[DFT (PBEsol)] MnPt7Ge2 in I4/mmm: electronic density of states near the Fermi level (within about 0.2 eV) = 0.510 states/eV per atom, spin polarization around the Fermi energy = 4.71 %, isotropic shear modulus μ (Hill approximation) = 61.90 GPa, VRH Young's modulus = 169.5 GPa, c11 = 287.1 GPa, c12 = 190.1 GPa
[DFT (PBEsol)] (001) CaMn4Ge6 surface in I-42m, tetragonal, slab thickness = 13.1 Å: electronic density of states near the Fermi level (within about 0.2 eV) = 0.499 states/eV per atom, spin polarization around the Fermi energy = -51.46 %, max. atomic spin moment m_s = 2.238 μB
[WC] Co2Pd2Ni5, slab model of the (100) surface, ~10 Å thick, indexed on the ordered crystal's axes, outermost Co replaced by Mn: electronic density of states near the Fermi level (within about 0.2 eV) = 1.149 states/eV per atom, spin polarization around the Fermi energy = -67.67 %, max. atomic spin moment m_s = 4.141 μB
[DFT (PBEsol)] La3Co3Sb in P63/m, (0001) surface, 8.5 Å film: electronic density of states near the Fermi level (within about 0.2 eV) = 0.820 states/eV per atom, max. atomic spin moment m_s = 0.000 μB
[r2SCAN meta-GGA] (001) CaIrP surface in P213, cubic, slab thickness = 9.2 Å: electronic density of states near the Fermi level (within about 0.2 eV) = 0.543 states/eV per atom
[DFT-LDA] ZrTa5Nb4 in P4/mmm, tetragonal: electronic density of states near the Fermi level (within about 0.2 eV) = 1.446 states/eV per atom
[r2SCAN meta-GGA] (101) Hf4CuGa surface in P4/mcc, tetragonal, slab thickness = 4.0 Å: electronic density of states near the Fermi level (within about 0.2 eV) = 0.930 states/eV per atom
[rMS-RPBEl] (0001) NbRu3 surface in P63/mmc, hexagonal, slab thickness = 8.7 Å: electronic density of states near the Fermi level (within about 0.2 eV) = 0.958 states/eV per atom
[DFT (PBEsol)] (001) B20 PdGa surface, slab thickness = 12.2 Å: electronic density of states near the Fermi level (within about 0.2 eV) = 0.284 states/eV per atom
[r2SCAN+SOC] (100) Ag2ZnIn surface in I4/mmm, tetragonal, slab thickness = 6.2 Å (remark: doubtful): electronic density of states near the Fermi level (within about 0.2 eV) = 0.466 states/eV per atom
[HSE06 hybrid DFT] (11-20) CoPdNi4 surface in P3m1, trigonal, slab thickness = 3.8 Å (remark: doubtful: the run may have ended in a false, metastable or unconverged electronic or spin state): electronic density of states near the Fermi level (within about 0.2 eV) = 0.311 states/eV per atom, spin polarization around the Fermi energy = -19.35 %, max. atomic spin moment m_s = 2.274 μB
[HSE06 hybrid DFT] Ti3SiC, slab model of the (001) surface, ~12 Å thick, indexed on the ordered crystal's axes, outermost Ti replaced by Nb: electronic density of states near the Fermi level (within about 0.2 eV) = 0.420 states/eV per atom
[DFT (PBEsol)] (10-10) Mn3Sn surface in P63/mmc, hexagonal, slab thickness = 9.3 Å (remark: doubtful): electronic density of states near the Fermi level (within about 0.2 eV) = 0.974 states/eV per atom, spin polarization around the Fermi energy = -12.06 %, max. atomic spin moment m_s = 2.551 μB
[r2SCAN meta-GGA] LaAg2Zn2 in I4/mmm, (100) surface, 4.3 Å film: electronic density of states near the Fermi level (within about 0.2 eV) = 0.844 states/eV per atom
[HISS] (11-20) Sc4InC2S surface in P-6m2, hexagonal, slab thickness = 6.7 Å: electronic density of states near the Fermi level (within about 0.2 eV) = 0.183 states/eV per atom
[DFT-LDA] (11-20) Sc2SbTe surface in R3m, rhombohedral, slab thickness = 8.1 Å: electronic density of states near the Fermi level (within about 0.2 eV) = 0.740 states/eV per atom